{"compound": "NbAs", "space_group": "I41md", "system": "self-supporting film (orientation (112), thickness 0.68 nm), 6 atomic layers, unlike faces with the top one Nb-terminated, with 3.2 O atoms/nm² adsorbed in an ordered layer on the top face", "method": "r2SCAN", "remark": "magnetic here, unlike the bulk, perhaps spuriously; functionals differ widely on its moments", "largest atomic magnetic moment [μB]": 0.80, "lowest atomic magnetic moment (negative if opposed to the largest) [μB]": -0.03, "net sum of the atomic magnetic moments (per 13-atom cell) [μB]": 1.62}
{"compound": "Ti", "space_group": "P63/mmc", "system": "freestanding nanowire (growth direction [2-1-10], diameter 0.87 nm), 10 atoms per repeat", "method": "PBEsol on rescaled r2SCAN geometries", "remark": "functionals differ widely on its moments", "largest atomic magnetic moment [μB]": 0.46, "lowest atomic magnetic moment (negative if opposed to the largest) [μB]": -0.46, "net sum of the atomic magnetic moments (per 10-atom cell) [μB]": 0.01}
{"compound": "IrAl3", "space_group": "P63/mmc", "system": "freestanding nanowire (growth direction [10-10], diameter 0.46 nm), 8 atoms per repeat, as Al6Ir2", "method": "RPBE on rescaled r2SCAN geometries", "remark": "partly reconstructed from the ideal cut", "largest atomic magnetic moment [μB]": 0.07, "lowest atomic magnetic moment (negative if opposed to the largest) [μB]": 0.04, "net sum of the atomic magnetic moments (per 8-atom cell) [μB]": 0.38}
{"compound": "AlTi", "space_group": "P4/mmm", "system": "self-supporting film (orientation (111), thickness 1.39 nm), indices of the four-atom cell, 6 atomic layers", "method": "RPBE on rescaled r2SCAN geometries", "remark": "a lower magnetic state may have been missed", "largest atomic magnetic moment [μB]": 0.90, "lowest atomic magnetic moment (negative if opposed to the largest) [μB]": -0.09, "net sum of the atomic magnetic moments (per 12-atom cell) [μB]": 1.96}
{"compound": "TaN", "space_group": "P-6m2", "system": "cleavage along a (10-10) plane doped with Cr at Ta sites, WC-type structure, 2.95 Cr per nm² or 1 per 4 primitive cells of the plane, neutral cell, cut between atomic planes 1.70 Å apart, with N outermost on one side and Ta on the other", "method": "r2SCAN", "remark": "r2SCAN probably overstates the clean faces' magnetism", "largest atomic magnetic moment (at a rigid opening of 0.25 Å) [μB]": 2.10, "largest atomic magnetic moment (at a rigid opening of 0.45 Å) [μB]": 2.17, "largest atomic magnetic moment (at a rigid opening of 0.52 Å) [μB]": 2.18, "largest atomic magnetic moment (at a rigid opening of 0.65 Å) [μB]": 2.21, "largest atomic magnetic moment (at a rigid opening of 0.9 Å) [μB]": 2.27, "largest atomic magnetic moment (at a rigid opening of 1.4 Å) [μB]": 2.72}
{"compound": "OsSi", "space_group": "Pm-3m", "system": "self-supporting film (orientation (100), thickness 0.73 nm), 5 atomic layers, both faces Si-terminated", "method": "r2SCAN", "remark": "a lower magnetic state may have been missed; magnetic here, unlike the bulk, perhaps spuriously; functionals differ widely on its moments; another spin state competes", "largest atomic magnetic moment [μB]": 0.21, "lowest atomic magnetic moment (negative if opposed to the largest) [μB]": 0.00, "net sum of the atomic magnetic moments (per 5-atom cell) [μB]": 0.76}
{"compound": "Ir", "space_group": "Fm-3m", "system": "cleavage along a (111) plane doped with Cr at Ir sites, 3.91 Cr per nm² or 1 per 4 primitive cells of the plane, neutral cell, cut between atomic planes 2.22 Å apart", "method": "r2SCAN", "remark": "r2SCAN probably overstates the clean faces' magnetism", "largest atomic magnetic moment (at a rigid opening of 0.25 Å) [μB]": 2.60, "largest atomic magnetic moment (at a rigid opening of 0.45 Å) [μB]": 2.70, "largest atomic magnetic moment (at a rigid opening of 0.65 Å) [μB]": 2.77, "largest atomic magnetic moment (at a rigid opening of 0.9 Å) [μB]": 2.81, "largest atomic magnetic moment (at a rigid opening of 1.4 Å) [μB]": 2.86, "largest atomic magnetic moment (at a rigid opening of 2.2 Å) [μB]": 2.87}
{"compound": "HfN", "space_group": "Fm-3m", "system": "freestanding nanowire (growth direction [110], diameter 1.05 nm), 24 atoms per repeat, as Hf12N12", "method": "RPBE on rescaled r2SCAN geometries", "largest atomic magnetic moment [μB]": 0.29, "lowest atomic magnetic moment (negative if opposed to the largest) [μB]": -0.02, "net sum of the atomic magnetic moments (per 24-atom cell) [μB]": 0.59}